Simulation summary

| Compound | Space group | Method | Bare plasma frequency ω_pl [eV] | RMS Fermi velocity [×10⁵ m/s] | ρ_0λ product [×10⁻¹⁶ Ω m²] | min. plasma freq. [eV] | Maximum plasma frequency [eV] | Figure of merit ρλ along the optimal transport axis [×10⁻¹⁶ Ω m²] |
|---|---|---|---|---|---|---|---|---|
| SrRh₄B₄ | P4₂/n | r²SCAN | 3.06 | 3.15 | 18.0 | 1.89 | 4.59 | 8.72 |
| Y₄RuTe₃ | Cmmm | r²SCAN+rVV10 | 2.84 | 3.77 | 24.7 | 2.15 | 3.35 | 19.1 |
| Ni₉InGe₂ | P4/mmm | r²SCAN | 2.37 | 1.83 | 20.1 | 2.01 | 2.54 | 17.7 |
| CaAu₄Ga₂Al | R3̄m | r²SCAN | 5.96 | 9.43 | 13.9 | 3.24 | 6.93 | 10.6 |
| murchisite (Cr₅S₆) | P3̄1c | r²SCAN | 1.76 | 2.00 | 34.9 | 1.63 | 2.00 | 29.3 |
| LaMgPd₄Ga₂ | R3̄m | r²SCAN | 5.11 | 6.42 | 12.9 | 3.88 | 5.62 | 10.6 |
| Nb10Si6C | P-31m | r²SCAN | 3.35 | 3.65 | 16.9 | 3.34 | 3.36 | 16.9 |
| MgZn₆Al₂ | Immm | r²SCAN | 7.13 | 10.3 | 10.6 | 6.76 | 7.80 | 9.87 |
| Sr5MgAg2 | I4/mcm | r²SCAN | 2.66 | 4.00 | 29.4 | 2.29 | 2.83 | 26.3 |
| WRh₅Zn₄ | P4/mmm | r²SCAN | 6.02 | 6.03 | 8.57 | 4.58 | 6.63 | 7.08 |
| CuAg₄ | C2/m | r²SCAN | 8.15 | 12.5 | 9.55 | 7.84 | 8.46 | 9.00 |
| Fe2Ni3Ir | P21/m | r²SCAN | 4.42 | 4.37 | 13.6 | 4.24 | 4.76 | 12.5 |